Computed values

- monoclinic zirconia (P2_1/c, monoclinic), C at the Zr position: DFT-r2SCAN unpaired electron number in the q = 0 state 0.0, unpaired electron number in the q = -1 state 1, unpaired electron number in the q = -2 state 0.0, C local moment for q = -1 (PAW sphere) 0.42 μB
- zinc-blende indium phosphide (F-43m, cubic), interstitial As: r2SCAN+rVV10 (remark: the spin is unsure; a lower state may be missing) unpaired electron number in the q = +3 state 0.0
- rutile titanium dioxide (P4_2/mnm, tetragonal), interstitial Mo: DFT-r2SCAN (remark: the spin is unsure; a lower state may be missing) unpaired electron number in the q = +6 state 0.0
- alpha-Si3N4 (P31c), Al on Si's site, on the 6c site with 4 N neighbours at a mean 1.73 Å: DFT-r2SCAN unpaired electron number in the q = 0 state 1, unpaired electron number in the q = -1 state 0.0
- cubic diamond (carbon), interstitial Pt: DFT-r2SCAN (remark: the spin is unsure; a lower state may be missing) unpaired electron number in the q = +2 state 0.0, unpaired electron number in the q = +1 state 1, unpaired electron number in the q = 0 state 2, unpaired electron number in the q = -1 state 1, Pt local moment for q = +1 (PAW sphere) 0.09 μB, Pt local moment for q = 0 (PAW sphere) 0.47 μB
- ordered GeSe0.75S0.25 (P-1, triclinic), Cu at the Ge position, ordered alloy, Wyckoff 2i, site coordination 1 S + 2 Se, d_avg = 2.53 Å: r2SCAN+rVV10 unpaired electron number in the q = 0 state 1, unpaired electron number in the q = -1 state 0.0, unpaired electron number in the q = -3 state 0.0, Cu local moment for q = 0 (PAW sphere) 0.13 μB
- alpha-quartz silica, Cu at the Si position: DFT-r2SCAN (remark: the spin is unsure) unpaired electron number in the q = +1 state 4, unpaired electron number in the q = 0 state 3, unpaired electron number in the q = -1 state 2, unpaired electron number in the q = -2 state 1, Cu local moment for q = +1 (PAW sphere) 1.07 μB, Cu local moment for q = 0 (PAW sphere) 1.11 μB
- 3R-molybdenum disulfide (R3m, rhombohedral), Sn at the S position, site 3a, first coordination shell 3 × Mo, average site–Mo distance 2.40 Å: r2SCAN+rVV10 (remark: the spin is unsure) unpaired electron number in the q = -1 state 1, unpaired electron number in the q = -2 state 0.0, Sn local moment for q = -1 (PAW sphere) 0.17 μB
- Al7BN8 (Cm, monoclinic), interstitial Cl, ordered phase of the alloy: DFT-r2SCAN (remark: the spin is unsure; a lower state may be missing; the guest may have taken a host atom's site) unpaired electron number in the q = +2 state 1, unpaired electron number in the q = +1 state 0.0, Cl local moment for q = +2 (PAW sphere) 0.00 μB
- HfO2 (hafnium oxide) (Pca2_1, orthorhombic), N at the O position, site 4a, local environment Hf: 3, O: 1, mean bond length at the site 2.21 Å: DFT-r2SCAN unpaired electron number in the q = +5 state 0.0, unpaired electron number in the q = +4 state 1, unpaired electron number in the q = +3 state 0.0, unpaired electron number in the q = +2 state 1, unpaired electron number in the q = 0 state 1, unpaired electron number in the q = -1 state 0.0
- zinc-blende InAs (F-43m), interstitial Ta: r2SCAN+rVV10 (remark: the spin is unsure; a lower state may be missing) unpaired electron number in the q = +4 state 1, unpaired electron number in the q = +3 state 0.0, Ta local moment for q = +4 (PAW sphere) 0.41 μB
- Cu2O (Pn-3m), Fe on Cu's site: DFT-r2SCAN unpaired electron number in the q = +1 state 4, unpaired electron number in the q = 0 state 3, Fe local moment for q = +1 (PAW sphere) 3.28 μB, Fe local moment for q = 0 (PAW sphere) 3.04 μB
- CuAu-ordered Ga0.5Al0.5As, Na at the Ga position, ordered phase of the alloy: DFT-r2SCAN (remark: the spin is unsure) unpaired electron number in the q = -1 state 1, unpaired electron number in the q = -2 state 0.0, Na local moment for q = -1 (PAW sphere) 0.01 μB
- ordered Ge0.25Si0.75 (P-4m2, tetragonal), W at the Ge position, ordered phase of the alloy: DFT-r2SCAN (remark: the spin is unsure) unpaired electron number in the q = 0 state 2, unpaired electron number in the q = -1 state 1, W local moment for q = 0 (PAW sphere) 1.51 μB, W local moment for q = -1 (PAW sphere) 0.83 μB
- 1T-HfS2 (P-3m1), Sn on Hf's site: r2SCAN+rVV10 unpaired electron number in the q = 0 state 0.0, unpaired electron number in the q = -1 state 1, unpaired electron number in the q = -2 state 0.0, Sn local moment for q = -1 (PAW sphere) 0.19 μB
- ceria (CeO2) (Fm-3m, cubic), Al at the Ce position: DFT-r2SCAN unpaired electron number in the q = +3 state 0.0, unpaired electron number in the q = +2 state 1, unpaired electron number in the q = +1 state 0.0, unpaired electron number in the q = -1 state 0.0, Al local moment for q = +2 (PAW sphere) 0.00 μB
- zinc-blende ZnSe (F-43m), Ag on Zn's site: DFT-r2SCAN unpaired electron number in the q = 0 state 1, unpaired electron number in the q = -1 state 0.0
- ZnTe (F-43m), interstitial C: r2SCAN+rVV10 (remark: the spin is unsure; a lower state may be missing) unpaired electron number in the q = +1 state 1, unpaired electron number in the q = -1 state 1, unpaired electron number in the q = -2 state 0.0, C local moment for q = +1 (PAW sphere) 0.42 μB, C local moment for q = -1 (PAW sphere) 0.40 μB
- ordered Ga0.125Al0.875N (Cm, monoclinic), Cl at the N position, ordered alloy, 4b site with 3 Al and 1 Ga nearest neighbors at an average distance of 1.90 Å: DFT-r2SCAN (remark: a lower state may be missing) unpaired electron number in the q = +2 state 0.0, unpaired electron number in the q = 0 state 0.0
- WO3 (P21/c), C on O's site, on the 4e site with 2 W neighbours at a mean 1.97 Å: DFT-r2SCAN (remark: a lower state may be missing) unpaired electron number in the q = +6 state 0.0, unpaired electron number in the q = +5 state 1, C local moment for q = +5 (PAW sphere) 0.00 μB
- zinc-blende gallium arsenide, Na at the Ga position: DFT-r2SCAN unpaired electron number in the q = -1 state 1, unpaired electron number in the q = -2 state 0.0
- cubic yttrium oxide, interstitial Pt: DFT-r2SCAN (remark: the spin is unsure; a lower state may be missing) unpaired electron number in the q = +4 state 0.0, unpaired electron number in the q = +3 state 1, unpaired electron number in the q = +2 state 0.0, unpaired electron number in the q = 0 state 0.0, unpaired electron number in the q = -2 state 0.0, unpaired electron number in the q = -3 state 1
- MgO (Fm-3m), interstitial Co: DFT-r2SCAN (remark: a lower state may be missing) unpaired electron number in the q = +3 state 4, unpaired electron number in the q = +2 state 3, unpaired electron number in the q = +1 state 2, unpaired electron number in the q = 0 state 1, unpaired electron number in the q = -1 state 0.0, Co local moment for q = +3 (PAW sphere) 2.68 μB
- ordered Sc0.125Al0.875N (Cm, monoclinic), interstitial C, ordered phase of the alloy: DFT-r2SCAN (remark: the spin is unsure; a lower state may be missing) unpaired electron number in the q = -2 state 0.0, C local moment for q = +3 (PAW sphere) 0.34 μB, C local moment for q = +1 (PAW sphere) 0.19 μB, C local moment for q = 0 (PAW sphere) 0.53 μB, C local moment for q = -1 (PAW sphere) 0.12 μB
- cubic boron arsenide (F-43m, cubic), interstitial Cl: DFT-r2SCAN (remark: the spin is unsure; a lower state may be missing) unpaired electron number in the q = +1 state 0.0, unpaired electron number in the q = 0 state 1, unpaired electron number in the q = -1 state 0.0
- zircon-type ZrSiO4, P at the Si position: DFT-r2SCAN unpaired electron number in the q = +1 state 0.0, unpaired electron number in the q = 0 state 1, unpaired electron number in the q = -1 state 0.0
- wurtzite cadmium sulfide (P6_3mc, hexagonal), interstitial Fe: r2SCAN+rVV10 (remark: a lower state may be missing) unpaired electron number in the q = +2 state 4, unpaired electron number in the q = +1 state 3, Fe local moment for q = +2 (PAW sphere) 3.35 μB, Fe local moment for q = +1 (PAW sphere) 2.86 μB
- germanium-I, interstitial Fe: DFT-r2SCAN (remark: a lower state may be missing) unpaired electron number in the q = +1 state 3, unpaired electron number in the q = 0 state 2, Fe local moment for q = +1 (PAW sphere) 2.70 μB, Fe local moment for q = 0 (PAW sphere) 2.22 μB
- h-boron nitride (P6_3/mmc, hexagonal), interstitial Au: r2SCAN+rVV10 (remark: the spin is unsure; a lower state may be missing) unpaired electron number in the q = +1 state 0.0, unpaired electron number in the q = 0 state 1, unpaired electron number in the q = -1 state 0.0, Au local moment for q = 0 (PAW sphere) 0.30 μB
- α-alumina (R-3c, rhombohedral), Rh at the Al position: DFT-r2SCAN (remark: the spin is unsure) unpaired electron number in the q = +3 state 3, unpaired electron number in the q = +2 state 2, unpaired electron number in the q = +1 state 1, unpaired electron number in the q = 0 state 0.0, unpaired electron number in the q = -1 state 1, unpaired electron number in the q = -2 state 2
- trigonal lithium niobate, interstitial Cu: DFT-r2SCAN (remark: the spin is unsure; a lower state may be missing) unpaired electron number in the q = +5 state 0.0, unpaired electron number in the q = 0 state 1
- ordered Hf0.5Zr0.5O2 (P2_1, monoclinic), Si at the Hf position, ordered phase of the alloy: DFT-r2SCAN unpaired electron number in the q = 0 state 0.0, unpaired electron number in the q = -1 state 1, unpaired electron number in the q = -2 state 0.0, Si local moment for q = -1 (PAW sphere) 0.34 μB